DFT results

GaB3N2As2 (Pmm2) by rVV10 => distance from arsenic to the furthest atom in its first coordination sphere 2.145 Å
AlGaPAs (Pmc21), at 2 GPa by PBEsol => distance from arsenic to the furthest atom in its first coordination sphere 2.433 Å, volume strain εV -2.399 %
CsKCr4As4 (C2/m), 4 GPa by PBE => distance from arsenic to the furthest atom in its first coordination sphere 2.480 Å, volume strain εV -6.462 %
Nb2AsP (Imm2), uniaxial strain ε = -0.5% along [100] by PBE => distance from arsenic to the furthest atom in its first coordination sphere 2.633 Å, mean strain normal to the load axis 0.158 %
Ga4P3As (Amm2), 6 GPa by PBE => distance from arsenic to the furthest atom in its first coordination sphere 2.399 Å, volume strain εV -6.801 %
Al7PAs6 (Imm2), -1% (001) biaxial strain by PBE => distance from arsenic to the furthest atom in its first coordination sphere 2.478 Å, out-of-plane strain normal to (001) 0.942 %
In7NP3As3 (Imm2), +0.75% biaxial strain in the (001) plane by PBEsol => distance from arsenic to the furthest atom in its first coordination sphere 2.612 Å, out-of-plane strain normal to (001) -0.916 %
KNaGeAs2 (Ima2), -0.5% biaxial strain in the (001) plane by PBE => distance from arsenic to the furthest atom in its first coordination sphere 2.490 Å, out-of-plane strain normal to (001) 0.389 %
Mg2AsO5 (Pnnm) by PBEsol => distance from arsenic to the furthest atom in its first coordination sphere 1.713 Å
InAlAsSb (Pm), uniaxial strain ε = +2.25% along [100] by r²SCAN => distance from arsenic to the furthest atom in its first coordination sphere 2.733 Å
GaB5As6 (Pmm2), uniaxial strain ε = -1% along [001] by r²SCAN => distance from arsenic to the furthest atom in its first coordination sphere 2.317 Å, mean strain normal to the load axis 0.220 %
Al5GaAs4Sb2 (P1) by PBE => distance from arsenic to the furthest atom in its first coordination sphere 2.525 Å
RuAs (Pnma) by r²SCAN => distance from arsenic to the furthest atom in its first coordination sphere 2.574 Å
In5PAs4 (Cm), -1.5% (001) biaxial strain by r²SCAN => distance from arsenic to the furthest atom in its first coordination sphere 2.638 Å, out-of-plane strain normal to (001) 1.362 %
Cu3AsP2Cl2 (Fmm2), 4.5 GPa by PBE => distance from arsenic to the furthest atom in its first coordination sphere 2.292 Å, volume strain εV -7.970 %
In2GaAs2Sb (Imm2), -0.75% (001) biaxial strain by PBE => distance from arsenic to the furthest atom in its first coordination sphere 2.681 Å, out-of-plane strain normal to (001) 0.726 %
In3Al2As5 (Cm), -1.5% (100) biaxial strain by PBE => distance from arsenic to the furthest atom in its first coordination sphere 2.668 Å, out-of-plane strain normal to (100) 1.052 %
In3Al2As2Sb3 (Imm2), -0.75% biaxial strain in the (001) plane by PBE => distance from arsenic to the furthest atom in its first coordination sphere 2.696 Å, out-of-plane strain normal to (001) 0.783 %
GaAl4As5 (Cm), uniaxial strain ε = -2% along [001] by r²SCAN => distance from arsenic to the furthest atom in its first coordination sphere 2.457 Å, mean strain normal to the load axis 0.401 %
LaFe2AsN (Cmcm), +1% biaxial strain in the (100) plane by PBEsol => distance from arsenic to the furthest atom in its first coordination sphere 2.438 Å, out-of-plane strain normal to (100) -0.875 %
Bi3AsO7 (P-1), -1% (001) biaxial strain by PBE => distance from arsenic to the furthest atom in its first coordination sphere 2.006 Å, out-of-plane strain normal to (001) 0.651 %
In2Al3As5 (C2), -0.5% (001) biaxial strain by PBEsol => distance from arsenic to the furthest atom in its first coordination sphere 2.631 Å, out-of-plane strain normal to (001) 0.430 %
MnP-type iron arsenide, -1.5% (100) biaxial strain by PBEsol => distance from arsenic to the furthest atom in its first coordination sphere 2.433 Å, out-of-plane strain normal to (100) 1.253 %
Ta2AsP (Imm2), -2% (001) biaxial strain by r²SCAN => distance from arsenic to the furthest atom in its first coordination sphere 2.605 Å, out-of-plane strain normal to (001) 2.005 %
GaAl2As3 (Imm2), 3 GPa by PBEsol => distance from arsenic to the furthest atom in its first coordination sphere 2.429 Å, volume strain εV -3.779 %
In2GaAs3 (Imm2), +1% (001) biaxial strain by PBE => distance from arsenic to the furthest atom in its first coordination sphere 2.682 Å, out-of-plane strain normal to (001) -1.041 %
In2B2N3As (Cm), 5 GPa by PBE => distance from arsenic to the furthest atom in its first coordination sphere 2.132 Å, volume strain εV -3.901 %
Ga4As3Sb (Cm), +0.5% (001) biaxial strain by PBEsol => distance from arsenic to the furthest atom in its first coordination sphere 2.496 Å, out-of-plane strain normal to (001) -0.370 %
Nb3AsP2 (C2) by r²SCAN => distance from arsenic to the furthest atom in its first coordination sphere 2.615 Å
Ga2AsSb (Pmc2_1), uniaxial strain ε = +1% along [100] by PBE => distance from arsenic to the furthest atom in its first coordination sphere 2.541 Å, mean strain normal to the load axis -0.219 %
Mg3PAs (Pmm2), -3% biaxial strain in the (010) plane by PBEsol => distance from arsenic to the furthest atom in its first coordination sphere 2.686 Å, out-of-plane strain normal to (010) 1.697 %
Ta2As3P (Cm), +2% uniaxial strain along [001] by PBEsol => distance from arsenic to the furthest atom in its first coordination sphere 2.970 Å, mean strain normal to the load axis -0.426 %